Calculated properties

formula	symmetry	system	theory	density of states within about 0.4 eV of the Fermi level [states/eV per atom]
Ir-Rh-Ga compound Ir₂RhGa₆	P3̄m1	neutral Ga-on-Rh antisite defect (Ga_Rh), 36-atom cell	OFR2	0.428